Computed values

tetragonal GaAl7P8 (space group P-42m, no. 111), neutral v_P defect (next to 3 Al and 1 Ga), 64-atom host supercell by r2SCAN+D4 → net spin moment of the cell 1 μB, largest spin moment on one atom 0.193 μB
orthorhombic SrAu2SnSe4 (space group I222, no. 23) by HSE06 → calculated smallest direct gap 1.747 eV
U2Pt2Sn (space group P4/mbm) by HSEsol → density of states within about 0.4 eV of the Fermi level 0.461 states/eV per atom, spin polarisation near the Fermi level 8.46 %, largest spin moment on one atom 1.951 μB
orthorhombic BaCu2SnSe4 (space group Ama2, no. 40), vanadium atom occupying a Sn lattice site, 1 in every 4 substituted by r²SCAN → net spin moment of the cell 1 μB, largest spin moment on one atom 1.485 μB
CrB-type YSi, Zr_Y defect, 1 in every 16 substituted by r2SCAN+SOC (remark: doubtful: it includes the strain energy of another functional's geometry) → substitution energy 0.26 eV
monoclinic Fe3Ni4Al (space group C2/m, no. 12), Ga_Al defect, 1 in every 4 substituted by r²SCAN → density of states within about 0.4 eV of the Fermi level 0.590 states/eV per atom, spin polarisation near the Fermi level -47.91 %, net spin moment of the cell 44.28 μB, largest spin moment on one atom 3.035 μB
Mg5Ag6Al (space group C2/m) by r²SCAN → density of states within about 0.4 eV of the Fermi level 0.254 states/eV per atom
NaCl-type LaSb, neutral v_La defect, 32-atom host supercell by v2-sregTM → density of states within about 0.4 eV of the Fermi level 0.426 states/eV per atom
Gd2O3, slab cut parallel to the (0001) plane, approximately 12 Å thick, with Se on the outermost O sites by LAK → electron affinity 5.27 eV
monoclinic Ga4Al4N7As (space group Cm, no. 8), B_Al defect (site 1 of 4), 1 in every 8 substituted by vdW-DF2 → density of states within about 0.4 eV of the Fermi level 0.039 states/eV per atom
trigonal Ca2Ag6Zn (space group P-3m1, no. 164) by PBEsol (remark: doubtful) → density of states within about 0.2 eV of the Fermi level 0.255 states/eV per atom
tetragonal Mg2La3Ag (space group P4/mmm, no. 123) by HSE06 (remark: doubtful: it includes the strain energy of another functional's geometry) → formation energy -0.20 eV/atom
hexagonal Sr5Ca (space group P-62m, no. 189) by BEEF-vdW → formation energy 0.01 eV/atom
HfPd2Cu, slab cut parallel to the (100) plane, thickness ≈ 8 Å, indexed as {110} in the underlying tetragonal cell, Au substituted for the outermost Cu by PBEsol → work function 4.49 eV
monoclinic BiGaSe3 (space group P21/m, no. 11), (010) slab, thickness t = 7.8 Å by LDA (remark: doubtful: the cells may differ in a second way, such as a distortion that only some of them made, so their differences needn't come from the stated change) → electron affinity 4.20 eV
orthorhombic Rh4ScSn7 (space group Immm, no. 71), near configuration by SevenNet-0 (machine-learned potential) → interaction energy of the pair (negative for attraction) 0.087 eV
tetragonal Zr4CoAg (space group P4/mmm, no. 123) by EAM (force field) → bulk modulus 108 GPa
tetragonal HfTiCu2Ge4 (space group P4mm, no. 99), W_Ti defect, 1 in every 4 substituted by r²SCAN → lattice constant a 3.709 Å, lattice constant c 8.965 Å, mean distance from the doped site to its 12 nearest neighbours 2.817 Å, change in volume per atom -0.581 %
BiSbSSe2 (space group Pm) by r2SCAN+D3(BJ) → bulk modulus 34 GPa
orthorhombic Cu2Pd4AuSn (space group Amm2, no. 38) by HSE06 → density of states within about 0.4 eV of the Fermi level 0.263 states/eV per atom, energy of mixing from Cu6AuSn and Pd6AuSn in the P-6m2 structure -124.5 meV/atom
trigonal CaMg2S3 (space group P-3m1, no. 164), (11-20) slab, thickness t = 9.4 Å by N12 → ionization potential 4.47 eV
rhombohedral CaY2Al9 (space group R-3m, no. 166), neutral Y_Al defect (site 2 of 3), 48-atom cell, μ_i = μ_i(pure element) by WC (remark: doubtful: it includes the strain energy of another functional's geometry) → formation energy -0.12 eV
orthorhombic ZnGaNO (space group Pmc21, no. 26), (010) slab, thickness t = 16.7 Å by HSE06 → calculated smallest direct gap 2.641 eV
HfZrVN3 (space group Imm2), (010) surface, 6.7 Å film by PBEsol → density of states within about 0.2 eV of the Fermi level 0.507 states/eV per atom, spin polarisation near the Fermi level -4.69 %, largest spin moment on one atom 0.165 μB
hexagonal Zr4GaSnC2 (space group P-6m2, no. 187) by HSE06 → density of states within about 0.2 eV of the Fermi level 0.261 states/eV per atom
ScHf2NbO8 (space group I-4), neutral O vacancy (3-fold site), 24-atom cell by r²SCAN → net spin moment of the cell 0.000 μB
ZrTiSn2S8 (space group P2/m), Cl substituting for S (next to 2 Sn and 1 Ti), 1 in 16 by HSE06+D3(BJ) → density of states within about 0.4 eV of the Fermi level 0.115 states/eV per atom
monoclinic Hf4Ti4Ni3Pd (space group Pm, no. 6) by r²SCAN → formation energy -0.35 eV/atom
hexagonal LaTaSi3 (space group P63/mmc, no. 194), (11-20) slab, thickness t = 6.2 Å by r2SCAN+SOC → work function 4.54 eV
CaTiO3 (space group R-3), F substituting for O, 1 in 24 by HSE06 → lattice constant a 5.297 Å, lattice constant c 15.05 Å, mean distance from the doped site to its nearest neighbour 2.144 Å, change in volume per atom 0.974 %
rhombohedral Pb4S2SeTe (space group R-3m, no. 166) by r²SCAN → lattice constant a 4.359 Å, lattice constant c 42.65 Å
hexagonal Ti3Co2Au3 (space group P-62m, no. 189) by r²SCAN → lattice constant a 6.836 Å, lattice constant c 2.946 Å